First-principles data

cubic BaSnO3 (Pm-3m) by PBEsol => density ρ 7.153 g/cm3, mean nearest-neighbour (NN) spacing 2.237 Å, cell length a 4.133 Å, average distance from the Ba site to its 12 nearest neighbors 2.922 Å; vs lab value: density = 7.23 g/cm³ (cubic perovskite, calculated from measured lattice constant), a = 4.117 Å (cubic)
orthorhombic Te3O4 (Pmmm, #47) by PBE+D3(BJ) => density ρ 4.897 g/cm3, mean nearest-neighbour (NN) spacing 2.086 Å, cell length a 5.497 Å, b 6.425 Å, lattice parameter c 8.580 Å, average distance from the Te site to the atoms in its nearest-neighbour shell 2.101 Å